According to r2SCAN+D3(BJ), a neutral Ag-site vacancy (VAg) in Mg-Y-Ag compound Mg2Y3Ag (space group P4/mmm, No. 123) (24-atom host supercell) has a density of states within about 0.4 eV of the Fermi energy of 0.918 states/eV per atom.